Computed values

Calculations on the (110) facet of NiCuAl$_{2}$ (No. 123) (6.1 Å film) with DFT (PBEsol) yield a specific surface energy of 1.52 J/m^2. With PET-OMat-S (machine-learned potential), we obtain for the (110) facet of chalcopyrite CdGeP$_{2}$ (6.1 Å film) a specific surface energy of 0.61 J/m^2.